According to r2SCAN, wurtzstannite copper zinc silicon selenide (at 0.5 gigapascals) has a 50th-percentile optical transition energy of 5.125 eV.

At the EV93 level, BaCaAl4O8 [Pm, No. 6] (-2.25% equibiaxial strain in (100), other strain components zero) shows a 50th-percentile optical transition energy of 12.11 eV.

At the r2SCAN level, YInCu2Te4 [P2/m, No. 10] shows a 50th-percentile optical transition energy of 3.027 eV.

At the PBEsol level, Ba2Bi2O7 [C2/m, No. 12] shows a 50th-percentile optical transition energy of 5.107 eV.

At the PBEsol level, Cs2AlGaC4O12 [P-1, No. 2] (+1% axial strain in the [100] direction) shows a 50th-percentile optical transition energy of 11.99 eV, an energy relative to the unstrained structure of 0.426 meV per atom and a uniaxial stress σ (positive in tension) of 1.212 GPa.

According to r2SCAN, Si3GeC6 [Cm] (+1.2% uniaxial strain along [100]) has a 50th-percentile optical transition energy of 7.343 eV, an energy relative to the unstrained structure of 2.455 meV per atom and a uniaxial stress σ (positive in tension) of 6.667 GPa.

According to PBEsol, CdNb2O6 [C2/m] has a 50th-percentile optical transition energy of 7.091 eV.

According to HSE06, ytterbium(II) iodide [Pnnm, No. 58] (shear strain of +3.6% between the [001] and [100] directions) has a 50th-percentile optical transition energy of 7.902 eV, an energy relative to the unstrained structure of 1.305 meV per atom and a σ_shear of 0.280 GPa.

According to rSCAN, Pb3GeS2Se2 [Cmmm] has a 50th-percentile optical transition energy of 2.731 eV.

According to PBEsol, SrVSbO6 [P-1, No. 2] (P-1-type order, 67% pairs of dissimilar atoms) has a 50th-percentile optical transition energy of 5.882 eV and a ΔE relative to the Cm configuration of -3.450 meV per atom.

At the SCAN level, lead metagermanate [Pmmn, No. 59] shows a 50th-percentile optical transition energy of 6.822 eV.

According to TM, AgSbO2 [Pma2, No. 28] has a 50th-percentile optical transition energy of 4.712 eV.

At the r2SCAN level, CaMgGe [P-62m] (+1.6% uniaxial strain along [0001]) shows a 50th-percentile optical transition energy of 2.299 eV, an energy relative to the unstrained structure of 1.675 meV per atom and a uniaxial stress σ (positive in tension) of 1.531 GPa.

At the r2SCAN level, Ca4HfPtO8 [P2/m, No. 10] shows a 50th-percentile optical transition energy of 8.183 eV.

At the PBEsol level, BaSiO3 [P212121] (-2.4% biaxial strain in the (001) plane) shows a 50th-percentile optical transition energy of 10.86 eV, an energy relative to the unstrained structure of 8.243 meV per atom and a ⟨σ∥⟩ (tension positive) of -3.358 GPa.

According to r2SCAN, Ag3Zn2F7 [I4/mmm] (at 16 GPa) has a 50th-percentile optical transition energy of 11.35 eV.

According to LDA, α-tin selenide has a 50th-percentile optical transition energy of 2.596 eV and a harmonic mean of the directional hole effective masses of 0.218 mₑ. Experiment gives it a hole mass of 0.15 m_e (orthorhombic, distorted NaCl).

At the r2SCAN level, InGa6P4Sb3 [Cm, No. 8] shows a 50th-percentile optical transition energy of 3.825 eV.

At the LDA level, krypton [P63/mmc, No. 194] shows a 50th-percentile optical transition energy of 12.07 eV.

At the PBEsol level, Li6Ba4TaNbN8 [C2, No. 5] shows a 50th-percentile optical transition energy of 5.549 eV.

According to r²SCAN+D3(BJ), vanadium pentasulfide [Pmmn, No. 59] has a 50th-percentile optical transition energy of 2.576 eV.

According to SCAN, α-tellurium dioxide has a 50th-percentile optical transition energy of 6.481 eV.

According to r2SCAN, CuBSSe [Cc, No. 9] (+1.6% (100) biaxial strain) has a 50th-percentile optical transition energy of 5.384 eV, an energy relative to the unstrained structure of 5.378 meV per atom and a ⟨σ∥⟩ (tension positive) of 3.519 GPa.

At the TASK level, Rb2In2As2O [C2/m] shows a 50th-percentile optical transition energy of 5.517 eV.